{"compound": "monoclinic ZrO2", "space_group": "P21/c", "system": "La on Zr's site next to a vacancy of O, charge -2, spin 1/2, on the O site with 3 Zr at a mean 2.09 Å, about C1 symmetry, nucleus: La with 7 O at 2.26 to 3.16 Å, part of the defect, 3.57 Å from the atom with the most spin", "method": "r²SCAN on HSE06 geometries", "net spin on the atom (in its Voronoi cell) [electrons]": 0.019}
{"compound": "β-Si3N4(0001) with 6.0 NH2 and 6.0 NH per nm²", "system": "etch step (*N)2(*NH)Si(NH2) + HF(g) + H2O(g) → (*N)2SiF(NH2)···*NH2 + H2O(g) (HF adding across the Si-N back bond (to *NH), with H2O as the proton's relay), 1.50 nm² cell", "method": "HSE06-D3(BJ)//r²SCAN+rVV10", "remark": "not checked against measurements; a better way to the gas may need less", "desorption energy of the gaseous product [eV]": 0.68}
{"compound": "gas-phase formation of InH₃ and CH₄ from InH₂(CH₃) and H₂ by protonolysis", "method": "ωB97X-D3(BJ)", "activation entropy at 298 K and 1 bar (from separated reactants, singlet path) [J/(mol K)]": -121.9, "zero-point contribution to the activation enthalpy (from separated reactants, singlet path) [kJ/mol]": 10.8}
{"compound": "amorphous In-Zn oxide (In:Zn = 1:5)", "system": "O atom (bonded to 4 Zn; 2.83 Å from the defect) at an O vacancy with one H 4.0 Å away (charge -1; as H on metal; the missing O was bonded to 4 Zn; the metals nearest to the vacant site are In at 1.9 Å, Zn at 2.0 Å, Zn at 2.0 Å, Zn at 2.0 Å and In at 3.2 Å)", "method": "LAK on r²SCAN geometries", "remark": "such values missed their lab check; a learned potential made the glass; it may ionize in a larger cell; metals trap two of the electrons, and in HSE06 such forms are almost never as stable as charge +1", "quadrupole coupling C_Q of ¹⁷O [MHz]": 2.24}
{"compound": "clean (110) face of TiO₂ in the rutile structure", "system": "N atom (in C2H6N; bonded to 2 C, and to Ti of the surface) of reacted Hf(NMe2)4 (split into C6H18HfN3 (on O and Ti) and C2H6N (on Ti)), θ = 0.87 nm⁻²", "method": "HSE06 ΔSCF on r²SCAN+rVV10 geometries", "remark": "not checked against measurements; other products may be lower", "core-level N 1s binding-energy shift (relative to N bonded to 2 C and Hf in gaseous Hf(NMe2)4) [eV]": 0.78}
{"compound": "B substituting for Si at the coincidence interface of tetragonal MoSi2(110) with N-terminated WC-type TaN(0001)", "system": "substituting for Si 1.5 Å from the interface plane, one solute atom per 0.71 nm², matched at 4:9 surface cells, rotated by 0.1°, TaN strained by 2.8% and 2.5%", "method": "DFT-r2SCAN", "remark": "not checked against measurements; an idealized interface, with no sites tried inside the TaN", "segregation energy from a substitutional site in bulk MoSi2 (negative if bound) [eV]": -0.64}
{"compound": "hydroxylated monoclinic HfO2(001), with 7.6 bridging OH per nm², then modified (OH replaced by Br: 0.9 per nm²)", "system": "recoil ejection of HfBr from the surface, kick along the outward normal to the group HfBr as a whole, which has 6 Hf-O bonds to the surface and whose Hf lies 2.44 Å below the highest atom, 1.06 nm² cell at 0 K, one trajectory after a recoil of 17.0 eV, the departing fragment being the kicked atoms with any ligands that hung on them, less any that have broken away", "method": "r²SCAN molecular dynamics", "remark": "may be off, as the trajectory didn't conserve energy well", "kinetic energy of the departing fragment along the normal (at 149.56 fs) [eV]": 2.41, "kinetic energy of the departing fragment along the normal (at 190.7 fs) [eV]": 1.70, "kinetic energy of the departing fragment along the normal (at 233.14 fs) [eV]": 1.79, "kinetic energy of the departing fragment along the normal (at 281.46 fs) [eV]": 1.37}
{"compound": "H-terminated GaN(0001)-(2×2) with N adatoms", "system": "reaction AlCl3(g) + H* → AlCl2* + HCl(g) (exchange with a surface group; the molecule's Cl atom bonds to the surface group's H atom, and the rest of the molecule stays on the surface) at a surface N adatom, 1.05 nm² supercell", "method": "ωB97M-V//r²SCAN+rVV10", "remark": "not checked against measurements; a lower path may exist; no saddle was found", "activation barrier (from the adsorbed state) [eV]": 3.96}
{"compound": "hexagonal boron nitride", "system": "B_N-N_B, at the measured lattice, charge -1, spin 1/2, about C1 symmetry, nucleus: B with 3 N at 1.38 to 1.45 Å, 2.49 Å from the atom with the most spin", "method": "DFT-HSE06", "remark": "this charge is never the stable one", "quadrupole coupling eQVzz/h of ¹¹B [MHz]": 3.61, "field-gradient asymmetry η": 0.20, "net spin on the atom (in its Voronoi cell) [electrons]": 0.035, "net s spin on the atom (in its PAW sphere) [electrons]": 0.001, "net p spin on the atom (in its PAW sphere) [electrons]": 0.020}
{"compound": "ZnMgO₂", "space_group": "Pmc2₁, no. 26", "system": "Fe_Mg defect, atomically ordered alloy", "method": "DFT-HSE06", "remark": "this method missed its lab check", "highest stable charge [e]": 1, "lowest stable charge [e]": 0.00}
{"compound": "near-interface V_As in a pseudomorphic In₀.₅Al₀.₅As/In₀.₅Ga₀.₅As(001) heterostructure", "system": "at a depth of 6.6 Å in the In₀.₅Ga₀.₅As from interface 1, with 2 Ga + 2 In as nearest neighbors", "method": "DFT-r2SCAN", "remark": "one site in one model; the defect moves or rebonds away from this site; not converged with the cell's size; the same calculation in HSE06 missed its lab check", "effective correlation energy U (charge -2) [eV]": -0.11}
{"compound": "pristine Cu(100)", "system": "O atom (in CO; bonded to C) of the adsorbed product of the step CoCp(CO)2 → Co(C5H5)(CO)* + CO*, θ = 0.99 nm⁻²", "method": "r²SCAN on r²SCAN+rVV10 geometries", "remark": "the product may have lower forms", "Bader charge of O (ground state) [e]": -1.10, "Bader charge of O (with the core hole, counting its charge) [e]": -0.74, "adsorbate's gain of Bader electrons with the core hole (which overstates the charge transfer)": 1.02}
{"compound": "zirconium disilicide", "space_group": "Cmcm, no. 63", "system": "dissolved Co, chemical-potential range limited by precipitation of the pure elements or by vacancies forming spontaneously, without other compounds as competing phases", "method": "DFT-r2SCAN", "remark": "this method missed its lab check", "equilibrium activation energy of diffusion by Zr vacancies, from its most stable site (Zr-rich) [eV]": 10.00, "equilibrium activation energy of diffusion by Si vacancies, from its most stable site (Zr-rich) [eV]": 2.21, "equilibrium activation energy of diffusion by Zr vacancies, from its most stable site (Si-rich) [eV]": 6.83, "equilibrium activation energy of diffusion by Si vacancies, from its most stable site (Si-rich) [eV]": 3.79}
{"compound": "silicon", "system": "Ga_Si-Niᵢ, overall spin moment 1 μB when the defect charge is 0, 0 μB when it is -1", "method": "DD-r²SCAN", "remark": "such values missed their lab check", "emission width at 0 K (electron capture at charge 0) [eV]": 0.09, "emission width at 0 K (hole capture at charge -1) [eV]": 0.09}
{"compound": "gas-phase dissociative electron attachment e⁻ + NbCl5(NCMe) → NbCl4(NCMe) + Cl⁻", "system": "NCMe: acetonitrile", "method": "PBE0-D3(BJ)//ωB97X-D3(BJ)", "remark": "not checked against measurements", "thermochemical threshold energy at 0 K [eV]": -0.68}
{"compound": "pristine TiN(100)", "system": "Se atom (bonded to 2 H, and to Ti of the surface) of intact adsorbed H2Se, θ = 0.86 nm⁻²", "method": "RPBE ΔSCF on r²SCAN+rVV10 geometries", "remark": "not checked against measurements", "core-level Se 3d5/2 binding-energy shift (relative to Se bonded to 2 H in gaseous H2Se, after adding the adsorbate-free surface's work function) [eV]": -3.04}
{"compound": "amorphous In-Zn oxide (In:Zn = 5:1)", "system": "In atom (bonded to 5 O; 2.98 Å from the defect) at an O vacancy holding two H (charge 0; as two H on metals; the missing O was bonded to 2 In and 1 Zn; nearest metals Zn at 1.9 Å, In at 2.2 Å, In at 2.4 Å, Zn at 3.2 Å and In at 3.4 Å)", "method": "DFT-r2SCAN", "remark": "such values missed their lab check, which had only other elements; a learned potential made the glass; the structure isn't a minimum in HSE06", "quadrupole coupling C_Q of ¹¹⁵In [MHz]": 269, "field-gradient asymmetry η": 0.41}
{"compound": "bare Mo(110) surface", "system": "band of the antisymmetric Si-C stretch of CH3 bonded to Mo and Si (one mode per cell) at the reacting site after the step SiHMe3 → SiMe3* + H*, 1.1 nm² surface cell", "method": "r²SCAN+rVV10", "remark": "the product may have lower forms", "mean length of the stretching bonds [Å]": 1.917, "Cartesian force constant between the bond's two atoms (along the bond) [eV/Å²]": 10.1}
{"compound": "amorphous In-Zn oxide (In:Zn = 1:2)", "system": "Zn atom (bonded to 4 O at 1.90 to 2.02 Å), defect-free, quenched sample 3", "method": "r²SCAN with semicore states", "remark": "such values missed their lab check; a learned potential made the glass", "quadrupole coupling C_Q of ⁶⁷Zn [MHz]": -10.7}
{"compound": "HfF4(100)", "system": "reaction Hf* + 4 F* + 4 CH3SH(g) → Hf vacancy + Hf(SCH3)4(g) + 4 HF(g) at a top Hf atom (originally bonded to 6 F), 1.52 nm² cell", "method": "rev-vdW-DF2//r²SCAN+rVV10", "remark": "r2SCAN+rVV10 missed its lab check on which materials etch", "overall reaction energy per atom removed [eV]": 6.27}
{"compound": "N₂H₄* → NH₂NH* + H* on Ru(0001) with 3.1 nm⁻² of preadsorbed N,N'-dimethylacetamidinate", "system": "1.59 nm² cell, Me-amd: N,N'-dimethylacetamidinate", "method": "harmonic transition-state theory on rev-vdW-DF2", "remark": "this method missed its lab check on clean surfaces' barriers", "log10 of the forward rate constant in s⁻¹ (200 °C)": 7.3, "log10 of the forward rate constant in s⁻¹ (300 °C)": 8.3, "log10 of the forward rate constant in s⁻¹ (400 °C)": 9.0, "log10 of the backward rate constant in s⁻¹ (300 °C, per site at unit coverages)": 0.1}
{"compound": "α-cristobalite SiO2(101) with 4.9 single silanols per nm²", "system": "reaction O-SnI3* + H2O → O-SnI2(OH)* + HI (co-reactant's ligand exchange; following O-H* + SnI4 → O-SnI3* + HI; the grafted Sn is bonded to one O of the surface), 1.63 nm² cell", "method": "transition-state theory on rev-vdW-DF2//r²SCAN+rVV10", "remark": "r2SCAN+rVV10 missed its lab check on barriers; the products lie above the transition state; the saddle may be that of another motion", "log10 of the rate constant of crossing the barrier in s⁻¹ (from the adsorbed state, 300 °C)": 3.3, "log10 of the rate constant of crossing the barrier in s⁻¹ (from the adsorbed state, 400 °C)": 4.5}
{"compound": "pristine Ta(110)", "system": "ordered monolayer of the carboxylic acid C12H22O2 (R-COOH → RCOO* + ½ H2, R = undec-10-enyl), surface density 3.72 molecules per nm², 2 in each cell", "method": "optB88-vdW on rev-vdW-DF2 geometries", "remark": "not checked against measurements; noisy by about 0.05 eV", "work function of the uncoated surface [eV]": 4.99}
{"compound": "3R-MoS2", "space_group": "R3m", "system": "Pt on Mo's site", "method": "DFT-HSE06", "highest stable charge [e]": 0.00}
{"compound": "HfO₂/SiO₂/(110) Si heterostructure", "system": "Hf atom (bonded to 7 O at 1.99 to 2.38 Å; 1.9 Å from the defect's centre; 5.1 Å into the amorphous HfO2 from the SiO2/HfO2 interface nearest the channel's lower face) at an O vacancy (charge +2; 4.8 Å into the amorphous HfO2 from the SiO2/HfO2 interface nearest the channel's upper face) in a stack", "method": "PBEsol ΔSCF on HSE06 geometries", "remark": "atoms' shifts narrowly missed their lab check; one small model of the interface; includes a wider rearrangement of the stack; a final state kept from drawing electrons into an empty level; the frozen core made Hf's shifts 21% too large in test molecules", "core-level Hf 4f binding-energy shift (relative to the mean line inside the amorphous HfO2 without the defect) [eV]": 0.51, "initial-state part of the Hf 4f shift (relative to the mean line inside the amorphous HfO2 without the defect) [eV]": 0.67, "final-state (screening) part of the Hf 4f shift (relative to the mean line inside the amorphous HfO2 without the defect) [eV]": -0.16}
{"compound": "an extra Ge atom in amorphous Ta2O5", "system": "charge +2, Fermi level at mid-gap, mean over cells' lowest sites", "method": "DFT-r2SCAN", "remark": "not checked against measurements; a learned potential made the glass", "solution energy (against bulk Ge) [eV]": -0.73, "solution energy (against a free Ge atom) [eV]": -4.61}
{"compound": "dissociation of adsorbed Si₃H₈ into adsorbed SiH₃SiH₂ and SiH₃ on Si-terminated Mo₃Si(110) with 14.8 preadsorbed F atoms per nm²", "system": "supercell area of 1.35 nm²", "method": "RPBE//rev-vdW-DF2", "remark": "the surface itself rearranges; the layer rearranges into a lower form than its reference; it may split as it lands; the layer has a lower arrangement that the search missed; counts from the reactant's rearranged layer; the top may be too high, as its layer is in a higher form than the reactant's; may include a further rebuilding of the surface; the barrier may be too low, as DFT didn't follow the whole path; an earlier saddle may be higher; the reactant is unbound in this method, so this means little", "activation barrier from the adsorbed reactant [eV]": 4.41}
{"compound": "ZrSiO4", "space_group": "I41/amd", "system": "P on Si's site next to P on Si's site, charge 0, Cs symmetry, local vibrational mode: the only one", "method": "DFT-r2SCAN", "remark": "its lab check passed, but had no case like this; the structure may be metastable in r2SCAN; may lie within the host's longitudinal optical band", "harmonic wavenumber [cm-1]": 1124}
{"compound": "wet-etch step in which aqueous HF₂⁻ with NH₄⁺ cleaves the Ge-Ge bond of GeH(OH)₂-GeH₃ (cluster model of Ge)", "system": "explicit solvation by 3 extra waters, 1 molar etchant in preassociated form, associative channel", "method": "ωB97M-V/SMD//B3LYP-D4", "remark": "this method missed its lab check", "Gibbs energy of the product complex relative to the separated reactants (25 °C) [kJ/mol]": -10.6}
{"compound": "Al(CH₃)Cl on Al₃Ta(110) with Al termination and an C precoverage of 9.3 per nm²", "system": "supercell area of 1.4 nm²", "method": "rev-vdW-DF2", "remark": "the surface itself rearranges; the layer rearranges into a higher form than its reference, and a lower one may exist; an adsorbed state may be short-lived; the layer has a lower arrangement that the search missed; the search may have missed a lower arrangement of the layer; may include a further rebuilding of the surface", "shortest bond from adsorbate Al to surface Ta [Å]": 2.74, "shortest bond from adsorbate Cl to surface Al [Å]": 2.35, "Al-C bond length within the adsorbate [Å]": 1.96, "C-H bond length within the adsorbate [Å]": 1.10, "Al-Cl bond length within the adsorbate [Å]": 2.52}
{"compound": "amorphous indium gallium zinc oxide with an atomic ratio of In:Ga:Zn = 2:1:2", "system": "In atom (bonded to 6 O at 2.06 to 2.41 Å), pristine, quenched model 5", "method": "r²SCAN with semicore states", "remark": "such values missed their lab check, which had only other elements; a learned potential made the glass", "quadrupole coupling C_Q of ¹¹⁵In [MHz]": 227}
{"compound": "aluminum nitride", "system": "Mg_Al-Zr_Al, charge -1, spin 1/2, about Cs symmetry, nucleus: Al with 4 N at 1.87 to 1.88 Å, 2.96 Å from the atom with the most spin, mean of 2 alike", "method": "DFT-HSE06", "quadrupole coupling eQVzz/h of ²⁷Al [MHz]": 2.88, "field-gradient asymmetry η": 0.62, "net spin on the atom (in its Voronoi cell) [electrons]": 0.018, "net s spin on the atom (in its PAW sphere) [electrons]": 0.002, "net d spin on the atom (in its PAW sphere) [electrons]": 0.004}